DFT results

[PBEsol] bare Si(100), with buckled dimers (p(2×2)), band of the Hf-Cl stretch of Cl bonded to Hf (the higher in wavenumber of 2 such; one mode per cell) at the reacting site before the step HfCl3* → HfCl2* + Cl* (earlier: HfCl4 dissociates at its bond to Cl), 1.2 nm² cell: harmonic normal-mode frequency = 389 1/cm
[HSE06 (partly with r2SCAN force constants) + T-matrix] wurtzite ZnO, point defect In_Zn, net charge +1 e (remark: not checked against measurements; the defect's scattering is probably a little low; a charged defect's resonance can depend on the cell's size): lowest-lying phonon scattering resonance frequency, phase-shift derived, sharp or broad = 2.5 THz
[HSE06] wurtzite AlN (space group P63mc), Sb on N's site, charge +1, spin 1/2, about C3v symmetry, nucleus: N with 4 Al at 1.87 to 1.92 Å, 3.29 Å from the atom with the most spin, mean of 3 alike: ¹⁴N principal hyperfine coupling constant (smallest in magnitude) = 4.25 MHz, ¹⁴N A-tensor eigenvalue of intermediate magnitude = 4.31 MHz, largest-magnitude principal value of the ¹⁴N hyperfine tensor = 10.2 MHz, core spin-polarisation contribution to the ¹⁴N Fermi contact term = -1.86 MHz
[ωB97M-V/C-PCM//B3LYP-D4] the aqueous cleavage of the Si-N bond of SiF3-NHSiH3 (a cluster model of silicon nitride) by acid hydrolysis with H3O⁺, 4 further explicit waters, etchant at 1 mol/L, associative path (remark: this method missed its lab check; no saddle was found, so a constrained structure stands in for it; probably too high, as the hydronium must stay beside the bond): G(TS3, Si-N breaking) − ΣG(isolated reactants) at 25 °C = 22.0 kJ mol⁻¹
[HSE06 on r2SCAN geometries] cubic GaAs (space group F-43m, #216), As-site Sb impurity at the Lomer edge dislocation with Ga core, Burgers vector 1/2⟨110⟩, line along ⟨110⟩, glide plane (001), core structure: 5/7 ring, one defect per 16.0 Å of line (remark: the same calculation in r2SCAN missed its lab check in Si; the crystal between the cell's cores is strongly sheared): binding energy to the dislocation in charge state 0 (positive = attractive) = 0.75 eV
[RPBE] Ru substituting for Si at the (101) twin boundary in C54 TiSi2, one solute atom per 0.80 nm², with a the shortest axis and c the longest (remark: not checked against measurements): Rice-Wang ΔW_sep per solute, most favorable free-surface site on either side of the fracture (< 0 embrittling) = -0.60 eV
[HSE06 on r2SCAN geometries] a-In-Zn-O (cation ratio In:Zn = 1:2), O atom (bonded to 2 In and 2 Zn; 2.78 Å from the defect) at an O vacancy with two H 4.3 Å away (charge 0; as two H on metals; the missing O was bonded to 4 In; the metals nearest to the vacant site are In at 2.2 Å, In at 2.7 Å, In at 2.7 Å, In at 2.9 Å and Zn at 3.0 Å) (remark: such values missed their lab check; a learned potential made the glass; includes a lasting rearrangement of the glass): ¹⁷O quadrupolar coupling constant C_Q = 1.83 MHz
[r2SCAN molecular dynamics] hydroxylated monoclinic HfO2(001), with 7.6 bridging OH per nm², recoil ejection of Hf from the surface, kick along the outward normal to the Hf atom, which has 6 Hf-O bonds to the surface and lies 1.70 Å below the highest atom, 1.06 nm² cell at 0 K, one trajectory after a recoil of 12.63 eV, the departing fragment being the kicked atoms with any ligands that hung on them, less any that have broken away (remark: may be off, as the trajectory didn't conserve energy well): peak restoring force F_max on the ejecting fragment = 6.76 eV/Å, rise of the departing fragment at the peak restoring force = 0.48 Å